Simulation summary

## Na4Mn2O5 in #70
r²SCAN+U results
quadrupole coupling size (Mn): 24.3 MHz
highest NQR line (Mn): 6.66 MHz

## K2Pt(IO3)6 in #148
r²SCAN results
quadrupole coupling size (I): 923 MHz
highest NQR line (I): 271 MHz